Formula, Functional, Remark, Result
orthorhombic Bi2GeO5 (100)/cubic Cu3TaS4 (100), r2SCAN+rVV10, -, shortest film–substrate distance 2.02 Å
vertical PtTeSe/WSeS heterostructure of monolayers, r2SCAN+rVV10, -, Eb 16.1 meV Å⁻²; interlayer distance 3.31 Å; interface dipole potential step 0.0537 eV
PbFCl-type LaSF (001) on top of cubic GaP (110), r2SCAN+rVV10 with HSE06 band edges, -, barrier height for holes going from LaSF to GaP -1.68 eV; barrier height for electrons going from GaP to LaSF -1.54 eV
cubic YSb (100)/orthorhombic GeSe (100), r2SCAN+rVV10, this method failed a lab check: work of separation, ideal work of separation 0.667 J m⁻²
tetragonal TiAl (101)/orthorhombic InSbS3 (001), r2SCAN+rVV10, this method failed a lab check: work of separation, ideal work of separation 1.96 J m⁻²
bilayer As (group 64), r2SCAN+rVV10, this method failed a lab check: normal stiffness, normal interface stiffness (Knn) 88.7 GPa/nm
cubic ScSe (100)/h-YInO3 (10-10), r2SCAN+rVV10, this method failed a lab check: work of separation, ideal work of separation 1.99 J m⁻²
tetragonal NiSi3P4 (102)/columbite MgNb2O6 (010), r2SCAN+rVV10, -, ideal work of separation 0.838 J m⁻²; shortest film–substrate distance 1.63 Å; interfacial dipole energy 0.897 eV